formula; space group; case; method; remark; result
Fe4Nb5Si4; I4/m; neutral niobium antisite on the silicon site, periodic cell with 26 atoms; DFT-LDA; -; mean density of states in a window of roughly ±0.4 eV centred on EF 0.784 states/eV per atom
NbZrHfN2; R3m; boron at the nitrogen position (next to 3 Hf and 3 Zr), 12.5% B doping; GGA-PBEsol; -; mean density of states in a window of roughly ±0.4 eV centred on EF 0.391 states/eV per atom
Zn3Ti3N; Fd-3m; vanadium at the titanium position, site fraction 1/12; HSE06 hybrid DFT; -; mean density of states in a window of roughly ±0.4 eV centred on EF 0.460 states/eV per atom
Bi2GaHf6; P-62m; neutral hafnium vacancy (12-fold site), periodic cell with 27 atoms; HSE06 hybrid DFT; -; mean density of states in a window of roughly ±0.4 eV centred on EF 0.448 states/eV per atom
W3B2; P4/mbm; neutral boron vacancy, periodic cell with 30 atoms; HSE06 hybrid DFT; -; mean density of states in a window of roughly ±0.4 eV centred on EF 0.347 states/eV per atom
Co2Cu5Al5; P3m1; Pt substituting for Co (next to 6 Al and 6 Co), 16.7% Pt; DFT-LDA; -; "mean density of states in a window of roughly ±0.4 eV centred on EF 0.550 states/eV per atom; spin polarization ratio near the Fermi energy -15.37 %; net magnetic moment of the simulation cell (spin only) 2.954 μB; largest local spin magnetic moment μ_spin 0.625 μB"
Ir2RhGa4; I4/mmm; -; BEEF-vdW; -; mean density of states in a window of roughly ±0.4 eV centred on EF 0.442 states/eV per atom
Zn2Pd3AgSi4; C2; -; GGA-PBEsol; -; "mean density of states in a window of roughly ±0.4 eV centred on EF 0.284 states/eV per atom; VRH shear modulus G 40.78 GPa; Young's modulus (Voigt–Reuss–Hill average) 110.2 GPa; maximum zone-centre phonon frequency ω_max of the modelled cell 412.7 cm^-1; formation energy referenced to the C2/m phases of Pd2ZnSi2 and Ag2ZnSi2 -8.588 meV atom⁻¹; VRH Poisson's ratio 0.351"
ordered Sn0.4Si0.1Ge0.5; Cm; antimony at the tin position (site 2 of 4), site fraction 1/12; optB88-vdW; -; mean density of states in a window of roughly ±0.4 eV centred on EF 0.154 states/eV per atom
NiSiGe; P4/mmm; -; HSE06 hybrid DFT; -; mean density of states in a window of roughly ±0.4 eV centred on EF 0.245 states/eV per atom
Pt3Ti3Ta2; Cmmm; -; vdW-DF3-opt2; -; mean density of states in a window of roughly ±0.4 eV centred on EF 1.029 states/eV per atom
InAg2Rh; P4/mmm; neutral rhodium vacancy, periodic cell with 32 atoms; vdW-DF; -; mean density of states in a window of roughly ±0.4 eV centred on EF 0.321 states/eV per atom
Nb2TiPtS8; P3m1; zirconium at the niobium position (site 2 of 2), site fraction 1/8; rVV10; -; mean density of states in a window of roughly ±0.4 eV centred on EF 0.396 states/eV per atom
Al2Cu2PtRhTi2; P-4m2; -; HSE06 hybrid DFT; -; mean density of states in a window of roughly ±0.4 eV centred on EF 0.432 states/eV per atom
δ-molybdenum mononitride; P6_3mc; germanium at the molybdenum position (site 1 of 2), site fraction 1/16; r2SCAN meta-GGA; -; mean density of states in a window of roughly ±0.4 eV centred on EF 0.434 states/eV per atom
NbTi5C3N3; P3m1; oxygen at the nitrogen position (site 3 of 3), site fraction 1/12; r²SCAN+D3(BJ)-ATM; -; mean density of states in a window of roughly ±0.4 eV centred on EF 0.325 states/eV per atom
WAl12; Im-3; Ti substituting for Al, 4.17% Ti; GGA-PBEsol; -; mean density of states in a window of roughly ±0.4 eV centred on EF 0.400 states/eV per atom
V2UO6; P-31m; indium at the vanadium position, site fraction 1/6; PBEsol+SOC; doubtful; mean density of states in a window of roughly ±0.4 eV centred on EF 0.634 states/eV per atom
AlNb2Zr; P4/mmm; -; OFR2; -; mean density of states in a window of roughly ±0.4 eV centred on EF 0.944 states/eV per atom
Al5RhZr; P4/mmm; neutral rhodium vacancy, periodic cell with 28 atoms; DFT-LDA; -; mean density of states in a window of roughly ±0.4 eV centred on EF 0.349 states/eV per atom
NiRhTi2Sb2; R3m; -; TM; -; mean density of states in a window of roughly ±0.4 eV centred on EF 0.849 states/eV per atom
PtGaAl4; Fddd; neutral Al-on-Ga antisite, 24-atom cell; WC; -; mean density of states in a window of roughly ±0.4 eV centred on EF 0.256 states/eV per atom
Nb8CN4; P4/mmm; chlorine at the carbon position, site fraction 1/4; TM; -; mean density of states in a window of roughly ±0.4 eV centred on EF 0.603 states/eV per atom
Al8Co4Sc; Immm; lead at the aluminum position (next to 5 Al, 4 Co and 1 Sc), site fraction 1/16; HSE06 hybrid DFT; -; mean density of states in a window of roughly ±0.4 eV centred on EF 0.373 states/eV per atom
Pt3SrSi2; P6/mmm; -; r2SCAN meta-GGA; -; mean density of states in a window of roughly ±0.4 eV centred on EF 0.449 states/eV per atom
Sn2AuSb; R-3m; neutral gold antisite on the tin site, periodic cell with 28 atoms; HSE06 hybrid DFT; -; mean density of states in a window of roughly ±0.4 eV centred on EF 0.415 states/eV per atom
MoNbTa4C3; P3m1; neutral molybdenum vacancy, periodic cell with 36 atoms; GGA-PBEsol; -; mean density of states in a window of roughly ±0.4 eV centred on EF 0.405 states/eV per atom
Hf2Se3; P-31c; neutral interstitial hafnium, periodic cell with 40 atoms; vdW-DF-C09; -; mean density of states in a window of roughly ±0.4 eV centred on EF 0.509 states/eV per atom
VMoS3Te; P-6m2; tungsten at the molybdenum position (next to 6 S), site fraction 1/6; r²SCAN+D3(BJ); -; "mean density of states in a window of roughly ±0.4 eV centred on EF 0.326 states/eV per atom; spin polarization ratio near the Fermi energy -26.31 %; net magnetic moment of the simulation cell (spin only) 5.673 μB; largest local spin magnetic moment μ_spin 0.969 μB"
Pt4PdFe4; I4/mmm; -; HSE06 hybrid DFT; -; "mean density of states in a window of roughly ±0.4 eV centred on EF 0.307 states/eV per atom; spin polarization ratio near the Fermi energy -40.34 %; largest local spin magnetic moment μ_spin 3.567 μB"
Cu2AgO4; C2/c; nitrogen at the oxygen position, site fraction 1/16; vdW-DF2; -; mean density of states in a window of roughly ±0.4 eV centred on EF 0.385 states/eV per atom
HfYB4; P-3m1; zirconium at the hafnium position, site fraction 1/9; HSE06 hybrid DFT; -; mean density of states in a window of roughly ±0.4 eV centred on EF 0.190 states/eV per atom